Q: What does DFT (PBEsol) give for tetragonal La4Cu4O4SSe3 (P4mm, tetragonal) (under uniaxial strain of -0.8% in the [110] direction)?
A: The average electron effective mass is 0.57 m0.

Q: What does r2SCAN+D3(BJ) give for rhombohedral LaFCl2 (R3m, rhombohedral) (at a pressure of 2 GPa) (remark: doubtful)?
A: The average electron effective mass is 2.60 m0.

Task: estimate the DFT (r2SCAN) result for hexagonal PbSi4O9 (P-6c2, hexagonal).
Answer: average electron effective mass 0.95 m0

Q: What does DFT (PBEsol) give for triclinic P4Ta2O11 (P-1, triclinic) (remark: doubtful)?
A: The average electron effective mass is 2.08 m0.